Calculated properties

a layer of atomic F on the Ni/Si-terminated NiSi(111) surface, axes b < a < c, 5.2 F atoms/nm² / r²SCAN+rVV10 on rescaled rev-vdW-DF2 geometries (remark: the same calculation in rev-vdW-DF2 missed its lab check on pure metals) / mean adsorption energy per F atom (F taken from gaseous HF minus ½ H2, negative if exothermic) -1.78 eV
Hf(NEtMe)4 adsorbed on fluorinated wurtzite ZnO(10-10), with 11.9 F per nm², undissociated, 0.50 molecules/nm² / HSE06-D3//r²SCAN+rVV10 (remark: not checked against measurements; the surface is metastable, as it has a lower form; a bond of the surface opens) / adsorption energy, defined as E(adsorbate/surface) − E(surface) − E(free adsorbate) -2.68 eV
amorphous oxide of In and Zn in the atomic ratio 1:1, O atom (bonded to 2 In and 2 Zn at 1.91 to 2.20 Å), quenched, defect-free, sample ID 1 / HSE06 on r²SCAN geometries (remark: such values missed their lab check; a learned potential made the glass) / ¹⁷O quadrupolar coupling constant C_Q -2.43 MHz
reaction MoOCl4* + Al* → MoOCl3* + AlCl* on the Mo(321) surface / harmonic transition-state theory on optB88-vdW//rev-vdW-DF2 (remark: the same calculation in rev-vdW-DF2 missed its lab check on barriers; the path may rise further; only an estimate, as no saddle converged; further bonds break past the saddle) / base-10 logarithm of the per-site forward rate constant in s⁻¹ at 200 °C and unit coverages 10.1 / base-10 logarithm of the per-site forward rate constant in s⁻¹ at 300 °C and unit coverages 10.5 / base-10 logarithm of the per-site forward rate constant in s⁻¹ at 400 °C and unit coverages 10.8 / log10 of the reverse reaction rate per site in s⁻¹ at unit coverages and 300 °C 0.2
free-standing HfO2 slab (parent phase: monoclinic P21/c, orientation: (-111), cation layers: 5), 1 O adsorbed as peroxide per 44 Å² cell on each surface / one-shot HSE06 on r²SCAN+rVV10 orbitals and geometries (remark: not checked against measurements; the k-mesh can miss a band edge) / χ (bulk CBM, two-surface average) 2.45 eV
tetragonal BaTiO3 (space group P4mm), interstitial F / r²SCAN with HSE06 band edges (remark: the perfect host is probably unstable at 0 K; a lower state may be missing) / lowest thermodynamically stable charge state -1 e
orthorhombic Rh2Si (rhodium silicide) (space group Pnma, No. 62), (100) face, outer planes as cut: Rh/Rh/Rh/Rh at depths of 0.0/0.7/1.0/1.7 Å, axes: 5.5 × 3.9 × 7.4 Å / rev-vdW-DF2 (remark: not checked against measurements) / surface formation energy (at mid-range chemical potentials) 3.04 J m⁻² / surface formation energy (Si-poor limit) 2.78 J m⁻² / surface formation energy (Si-rich limit) 3.30 J m⁻²
RP-phase Ba3Ti2O7, (001) film at 0% biaxial strain, space group Fmm2 / DFT (LDA) (remark: not checked against measurements) / strain energy E_strain relative to the zero-stress cell 0.0 meV per formula unit / mean of the two in-plane principal stresses (tension taken as positive) 0.0 GPa
cubic AsB (space group F-43m, No. 216), point defect Cl_As, using elemental reference phases for the atomic chemical potentials / r²SCAN with HSE06 band edges (remark: a lower state may be missing; not checked against measurements) / energy of defect formation with the Fermi level at the gap centre 4.11 eV / lowest-formation-energy charge state at midgap 0.00 e
amorphous InGaZnO4 with 6.9 OH per nm², reaction O-H* + Ta(NtBu)(NEt2)3 → O-Ta(NtBu)(NEt2)2* + HNEt2 (first ligand exchange), 1.16 nm² cell / r²SCAN+rVV10 (remark: this method missed its lab check on barriers; crowded by its periodic images; one patch of a glass that a learned potential made) / activation barrier from the adsorbed state 0.17 eV / ΔETS with reactants at infinite separation as reference -1.43 eV / reverse activation barrier measured from the adsorbed final state 0.18 eV
CdBr + Br⁺ + 2e⁻ channel in the electron ionization of gas-phase CdBr2 / CCSD(T)//ωB97X-D3(BJ) (remark: not checked against measurements) / reaction threshold energy from thermochemistry at 0 K 15.07 eV
amorphous In-Ga-Zn oxide (In:Ga:Zn = 3:2:1), O atom (of a hydroxyl; neighbours In at 2.15 Å (which has 6 O), In at 2.19 Å (5 O), Zn at 2.42 Å (5 O); H at 0.985 Å; 0.98 Å from the defect) at interstitial H (charge +1; as a hydroxyl; nearest metals In at 2.4 Å, In at 2.6 Å, Ga at 2.6 Å, Ga at 2.6 Å and Zn at 2.7 Å) / DFT-r2SCAN (remark: such values missed their lab check; a learned potential made the glass) / ¹⁷O quadrupolar coupling constant C_Q -4.96 MHz / EFG tensor asymmetry 0.73
beta-Ga2O3 (space group C2/m), C on O's site next to F on O's site, charge +1, on the O site with 3 Ga at 1.84 to 1.94 Å, atom: C with 1 O at 1.62 Å and 3 Ga at 1.93 to 1.95 Å, part of the defect / HSE06 ΔSCF on r²SCAN geometries (remark: such values missed their lab check) / C 1s BE shift referenced to the C_i defect with charge +4 -8.24 eV
gaseous Ge(OH)(Me-amd), name: (N,N'-dimethylacetamidinato)(hydroxo)germanium / PBE0-D3(BJ)//ωB97X-D3(BJ) (remark: not checked against measurements) / vertical ionization energy 7.97 eV / adiabatic ionization potential 7.41 eV / EA (adiabatic, to the rearranged anion) 0.07 eV / vertical detachment energy of the rearranged negative ion 1.04 eV
aqueous cleavage of the Al-O bond of [AlF2(H2O)3-OH2]⁺ by water, pure water, 3 explicit water molecules added, exchange of coordinated water with solvent / ωB97M-V/SMD//B3LYP-D4 (remark: this method missed its lab check; the change with temperature is unreliable; ωB97M-V's barriers on metals are below measured ones) / Gibbs free energy barrier at 80 °C (largest rise from the reactants or any preceding minimum) 37.8 kJ mol⁻¹ / log₁₀(k_TST/s⁻¹) per bond (pure H₂O, 80 °C) 7.3 / Gibbs free energy barrier at 160 °C (largest rise from the reactants or any preceding minimum) 52.4 kJ mol⁻¹ / log₁₀(k_TST/s⁻¹) per bond (pure H₂O, 160 °C) 6.6
OSG (SiCOH) with two methyl groups per three Si atoms (modeled as Si27C18O45H54), one Kr atom, static, min.-energy site, 1 cell, d(center–nearest atom) = 2.64 Å in pristine glass, min. contact d(Kr···H) = 2.87 Å / r²SCAN+rVV10 (remark: the glass is a bond-switching model) / net Bader charge of the krypton atom 0.01 e / maximum atomic displacement of the glass 0.35 Å / glass deformation energy E_def 0.04 eV